DFT results

| crystal | method | Ev(film) - Ev(substrate) [eV] | Ec(film) - Ec(substrate) [eV] |
|---|---|---|---|
| F-43m TiPtGe(110) on F-43m SiC(110) | r2SCAN+rVV10 with HSE06 band edges | 1.20 | 0.48 |